DFT results

r2SCAN run on BaYIn2 (P4/mmm), (110) surface, 13.8 Å film finished: γ_surf = 0.67 J/m2
r2SCAN run on monoclinic Pd₅Ag₇ (No. 12), (100) surface plane, film thickness 12.9 Å finished: γ_surf = 1.28 J/m2
WC run on orthorhombic WAlO₄ (No. 65), (100) surface plane, film thickness 9.5 Å (remark: doubtful: it includes the strain energy of another functional's geometry) finished: γ_surf = 2.77 J/m2
r2SCAN run on monoclinic WP₄ (No. 15), (001) surface plane, film thickness 5.4 Å finished: γ_surf = 1.10 J/m2
vdW-DF-cx run on tetragonal Nb₂Cu (No. 129), (100) surface plane, film thickness 8.1 Å (remark: doubtful: it includes the strain energy of another functional's geometry) finished: γ_surf = 2.74 J/m2
PBEsol run on orthorhombic Ca₂CdAsBi (No. 36), (100) surface plane, film thickness 4.5 Å finished: γ_surf = 0.68 J/m2
r²SCAN+rVV10 run on orthorhombic Mn₂Co₃Al (No. 65), (100) surface plane, film thickness 7.9 Å finished: γ_surf = 2.74 J/m2
r2SCAN run on orthorhombic Ti₆MoCo₅ (No. 71), (001) surface plane, film thickness 18.8 Å (remark: doubtful) finished: γ_surf = 2.35 J/m2
r2SCAN run on tetragonal Sr₂Ti₂Bi₂OF₂ (No. 139), (100) surface plane, film thickness 8.1 Å finished: γ_surf = 0.89 J/m2
r2SCAN run on tetragonal Fe₅Co₄Pd (No. 83), (110) surface plane, film thickness 9.0 Å finished: γ_surf = 2.74 J/m2
LDA run on trigonal Zn₆Se₅Te (No. 157), (101̄0) surface plane, film thickness 6.0 Å (remark: doubtful: it includes the strain energy of another functional's geometry) finished: γ_surf = 0.46 J/m2
r2SCAN run on ZrIn2Al (I4/mmm), (100) surface, 10.3 Å film finished: γ_surf = 1.38 J/m2
SevenNet-l3i5 (machine-learned potential) run on rhombohedral BaZn₂Al (No. 166), (112̄0) surface plane, film thickness 6.6 Å finished: γ_surf = 0.51 J/m2
HSE06 run on ScTiIr (P-62m), (10-10) surface, 3.8 Å film (remark: doubtful: it includes the strain energy of another functional's geometry) finished: γ_surf = 2.03 J/m2
PBEsol run on tetragonal Zr₂TiNbN₄ (No. 99), (110) surface plane, film thickness 8.9 Å finished: γ_surf = 1.42 J/m2
PBEsol run on Ti2Cr2C3N (R-3m), (11-20) surface, 4.4 Å film finished: γ_surf = 3.15 J/m2
HSE06 run on rhombohedral TiPd₄Al₃ (No. 166), (112̄0) surface plane, film thickness 6.5 Å (remark: doubtful: it includes the strain energy of another functional's geometry) finished: γ_surf = 1.42 J/m2
r2SCAN run on hexagonal Y₃FeAl₃Sn₂ (No. 189), (101̄0) surface plane, film thickness 18.6 Å finished: γ_surf = 1.15 J/m2
r²SCAN+D3(BJ) run on geikielite (magnesium titanate) (No. 148), (101̄1) surface plane, film thickness 8.3 Å finished: γ_surf = 1.81 J/m2
MS0 run on cubic ordered Ba₀.₅Ca₀.₅Au (No. 225), (110) surface plane, film thickness 8.0 Å (remark: doubtful: it includes the strain energy of another functional's geometry) finished: γ_surf = 0.48 J/m2
SCAN+rVV10 run on rhombohedral Ba₂Pt₂Al (No. 166), (101̄0) surface plane, film thickness 6.3 Å (remark: doubtful: it includes the strain energy of another functional's geometry) finished: γ_surf = 0.90 J/m2
HSE06 run on tetragonal Mg₂Sc₃Cu (No. 123), (110) surface plane, film thickness 6.9 Å (remark: doubtful: it includes the strain energy of another functional's geometry) finished: γ_surf = 1.20 J/m2
PET-OMAD-S (machine-learned potential) run on rhombohedral TaRu₃ (No. 166), (0001) surface plane, film thickness 15.4 Å finished: γ_surf = 2.52 J/m2
r2SCAN run on Co8Ga (I4/mmm), (001) surface, 3.5 Å film finished: γ_surf = 2.22 J/m2
r2SCAN run on orthorhombic Ti₃Ru (No. 71), (100) surface plane, film thickness 9.2 Å finished: γ_surf = 2.49 J/m2
PBEsol run on orthorhombic RuCo₄Ni (No. 38), (110) surface plane, film thickness 4.3 Å finished: γ_surf = 3.03 J/m2
N12 run on monoclinic Ag₄CuAl₃ (No. 10), (110) surface plane, film thickness 12.3 Å (remark: doubtful: it includes the strain energy of another functional's geometry) finished: γ_surf = 0.98 J/m2
r2SCAN run on tetragonal ThAsS (No. 129), (100) surface plane, film thickness 7.9 Å finished: γ_surf = 0.88 J/m2
HISS run on tetragonal Sr₄Mg₃Ag (No. 123), (110) surface plane, film thickness 14.3 Å (remark: doubtful: it includes the strain energy of another functional's geometry) finished: γ_surf = 0.49 J/m2
SevenNet-l3i5 (machine-learned potential) run on tetragonal HoAsO₄ (holmium arsenate) (No. 141), (110) surface plane, film thickness 10.0 Å finished: γ_surf = 0.80 J/m2
r2SCAN run on rhombohedral Pt₂AgB (No. 160), (112̄0) surface plane, film thickness 6.0 Å finished: γ_surf = 1.31 J/m2
MACE-MPA-0+D3(BJ) (machine-learned potential) run on PtS2 (Fd-3m), (001) surface, 7.5 Å film finished: γ_surf = 1.10 J/m2